Calculated properties

When thermal ALD of CoSi on Co/Si-terminated CoSi(100) from Co(CO)3(NO), then SiH3Cl (doses: 10 Pa for 2 s then 100 Pa for 10 s, with 5 s purges) is calculated with a mean-field microkinetic model on r²SCAN+rVV10//rev-vdW-DF2 (worse than guessing on published processes) (remark: this model missed its lab check; growth from the precursor alone may be false; the model has no sink for the precursor's carbon, so any that stays limits growth; some by-products' volatility is assumed; saturation is unsure, as dense layers rebuild the surface; the slab's lower magnetic state isn't used; self-limited growth, off the film's composition, with solid SiO2 favoured; the precursor alone deposits more if its residues can form a compound; not yet steady), the net growth per cycle (GPC) of Co at 300 °C is 6.8 atoms/nm² and the net growth per cycle (GPC) of Si at 300 °C is 14 atoms/nm².
When thermal ALD, film: CoSi2, starting surface: CoSi2(111), Si-terminated, pulse sequence: Co2(CO)8, SiH3CH3 (doses: 10 Pa for 2 s then 100 Pa for 10 s, with 5 s purges) is calculated with a mean-field microkinetic model on rev-vdW-DF2 (worse than guessing on published processes) (remark: this model missed its lab check; growth from the precursor alone may be false; the model has no sink for the precursor's carbon, so any that stays limits growth; saturation is unsure, as dense layers rebuild the surface; unlimited, CVD-like growth from an endless supply of gas, with solid C favoured), the net growth per cycle (GPC) of Co at 400 °C is 8.3 atoms/nm² and the net growth per cycle (GPC) of Si at 400 °C is 12 atoms/nm².
When thermal ALD of Co on Co(0001) from Co(Me-amd)2, then HCOOH (doses: 10 Pa for 2 s then 100 Pa for 10 s, with 5 s purges, Me-amd: N,N'-dimethylacetamidinate) is calculated with a mean-field microkinetic model on optB88-vdW//rev-vdW-DF2 (worse than guessing on published processes) (remark: this model missed its lab check; the model has no sink for the precursor's carbon, so any that stays limits growth; saturation is unsure, as dense layers rebuild the surface; self-limited growth, with solid C favoured), the net growth per cycle (GPC) of Co at 300 °C is 1.2 atoms/nm².